Q: What does r2SCAN+D3(BJ) give for SrMg7O8 [P3m1]?
A: The E_form is -2.83 eV/atom.

Q: What does DFT (LDA) give for CuNiTe [P4/nmm, #129] (remark: doubtful: it includes the strain energy of another functional's geometry)?
A: The E_form is 0.01 eV/atom.

Q: What does DFT-HSE06 give for Y3La5Mg4 [I4/mmm, #139]?
A: The E_form is -0.09 eV/atom.

Q: What does DFT-PBEsol give for NbCu3Se2Te2 [Cmm2, #35]?
A: The E_form is -0.37 eV/atom.